First-principles data

Compound; Symmetry; Case; Theory; Result
Ge11Si3; R3; -; r2SCAN+rVV10; volume 22.0 Å³ per atom
C14 CaAl2; -; -; r2SCAN meta-GGA; "width of the hyperbolic range of photon energy 0.00 eV; chroma C* 3; lightness L* 80; redness a* 1; yellowness b* -3; least plasma energy over polarisations 4.45 eV"
PdZrSe2S2; P-3m1; temperature: 300; Boltzmann equation in PET-MAD, on a structure that the potential relaxed and DFT didn't; "mean lattice thermal conductivity at 300 K by the Boltzmann equation in a learned potential 16.63 W/(m K); lattice thermal conductivity in its best direction at 300 K by the Boltzmann equation in a learned potential 24.59 W/(m K); lattice thermal conductivity in its worst direction at 300 K by the Boltzmann equation in a learned potential 0.71 W/(m K); ratio of the best direction's lattice thermal conductivity to the worst's at 300 K by the Boltzmann equation in a learned potential 34.74; mean lattice thermal conductivity with one isotope of each element at 300 K by the Boltzmann equation in a learned potential 17.53 W/(m K); mean width of the phonons, as a share of their frequency, at 300 K by the Boltzmann equation in a learned potential 1.5 %"
KAsO2; Pbcm; -; r2SCAN+rVV10; net moment 0.00 μB per atom
Pb2TeI2; P-3m1; carriers: electrons; PBEsol, with the gap widened to HSE06's; "electronic permittivity with the gap widened to HSE06's 8.7; static permittivity with the gap widened to HSE06's 39.5"
CaAlO(BO3); Ccc2; -; r2SCAN meta-GGA; "density 2.61 g/cm³; energy above competing phases 10 meV/atom; cohesive energy 6.46 eV/atom"
Ti3Cr3BP2; P-62m; -; r2SCAN meta-GGA; "density 5.60 g/cm³; energy above competing phases 28 meV/atom; cohesive energy 4.99 eV/atom; states at Fermi level 0.64 per eV per atom"
CaNi2As2; I4/mmm; -; r2SCAN, for the best-conducting or the mean polarisation; energy of the lowest plasmon for the best-conducting or the mean polarisation 2.81 eV